Calculated properties

With DD-RSH-CAM, we obtain for Mo on Hf's site in HfSiO4 [I41/amd] (remark: a further charge may be stable; the carriers may be the host's own; a charge may not be stable) a lowest value of q among the stable charge states of -4 e. With DFT-HSE06, we obtain for the Ru_{Al} defect in CuAu-I GaAlAs2 (an ordered alloy) (remark: a charge may not be stable) a lowest value of q among the stable charge states of -2 e. With DD-RSH-CAM, we obtain for the La_{Y} defect in Al3 N4 Y1 [Cm] (an ordered alloy) a lowest value of q among the stable charge states of 0.00 e. With r²SCAN+rVV10 with HSE06 band edges, we obtain for the Cr_{i} defect in 3R-molybdenum disulfide [R3m] (remark: a lower state may be missing; a further charge may be stable) a lowest value of q among the stable charge states of 0.00 e. Calculations on the Zr_{C} defect in zinc-blende silicon carbide with r²SCAN with HSE06 band edges yield a lowest value of q among the stable charge states of 0.00 e. With r²SCAN with HSE06 band edges, we obtain for interstitial Ti in CaF2 [Fm-3m] (remark: a lower state may be missing; a further charge may be stable) a lowest value of q among the stable charge states of 0.00 e. Calculations on the Bi_{W} defect in 2H-tungsten diselenide with DFT-HSE06 (remark: a charge may not be stable; this method missed its lab check) yield a lowest value of q among the stable charge states of -2 e. With r²SCAN with HSE06 band edges, we obtain for the Co_{Zr} defect in HZO [Cmmm] (remark: a further charge may be stable; the carriers may be the host's own; a charge may not be stable; this method missed its lab check) a lowest value of q among the stable charge states of -3 e.